DFT results

With LDA against the same structure, we obtain for Li3P (lithium phosphide) (Fm-3m, No. 225) (compare: structure) an energy in LDA above the lower structure in its try's report of 17 meV per atom.